{"formula": "o-hafnium oxide", "sg": "Pca21, no. 29", "case": "Y replacing Hf (Y_Hf), net spin 2 μB at charge +1 and 1 μB at charge 0", "xc": "HSE06", "remark": "the same atoms are lower as another defect; such values missed their lab check", "effective phonon energy (charge +1, along the +1/0 configuration coordinate) [meV]": 27, "relaxation energy (charge 0, from the geometry of charge +1) [eV]": 1.39, "Huang Rhys factor (charge 0, from the geometry of charge +1)": 39, "effective phonon energy (charge 0, along the +1/0 configuration coordinate) [meV]": 31}
{"formula": "monoclinic zirconia", "sg": "P21/c, no. 14", "case": "In replacing Zr (In_Zr), net spin 1 μB at charge 0 and 0 μB at charge -1", "xc": "DD-r2SCAN", "remark": "the same atoms are lower as another defect; such values missed their lab check", "effective phonon energy (charge 0, along the 0/-1 configuration coordinate) [meV]": 33, "relaxation energy (charge -1, from the geometry of charge 0) [eV]": 1.48, "Huang Rhys factor (charge -1, from the geometry of charge 0)": 36, "effective phonon energy (charge -1, along the 0/-1 configuration coordinate) [meV]": 37, "emission width at 0 K (electron capture at charge 0) [eV]": 0.63}
{"formula": "gallium nitride", "case": "Si-vacancy pair (Si_Ga–V_N), net spin 1 μB at charge +3 and 0 μB at charge +2, in a metastable form at charge +3", "xc": "r2SCAN", "remark": "one charge is never the lowest (negative U); the pair isn't bound at some charges; one charge would lose its carrier to a band; such values missed their lab check", "effective phonon energy (charge +3, along the +3/+2 configuration coordinate) [meV]": 24, "relaxation energy (charge +2, from the geometry of charge +3) [eV]": 0.85, "Huang Rhys factor (charge +2, from the geometry of charge +3)": 27, "effective phonon energy (charge +2, along the +3/+2 configuration coordinate) [meV]": 28, "emission width at 0 K (electron capture at charge +3) [eV]": 0.42}
{"formula": "InGaZnO4", "sg": "P2/m", "case": "Zn on Ga's site next to interstitial H, with its cations ordered, net spin 1 μB at charge +1 and 0 μB at charge 0", "xc": "DD-r2SCAN", "remark": "such values missed their lab check", "effective phonon energy (charge +1, along the +1/0 configuration coordinate) [meV]": 25, "relaxation energy (charge 0, from the geometry of charge +1) [eV]": 1.28, "Huang Rhys factor (charge 0, from the geometry of charge +1)": 38, "effective phonon energy (charge 0, along the +1/0 configuration coordinate) [meV]": 30, "emission width at 0 K (electron capture at charge +1) [eV]": 0.51}